First-principles data

Task: estimate the DFT-r2SCAN result for a neutral Ge vacancy (5-fold site) in Sr2Mg4SnGe3 [P-4m2] (30-atom cell).
Answer: average nearest-neighbor outward relaxation at the defect site -0.032 Å and maximum host-atom displacement Δr_max 0.424 Å

Q: What does DFT-r2SCAN give for a neutral vacant Ag site (16-fold site) in Pt7Ag6 [R-3m, #166] (52 atoms per supercell)?
A: The average nearest-neighbor outward relaxation at the defect site is -0.043 Å and the maximum host-atom displacement Δr_max is 0.391 Å.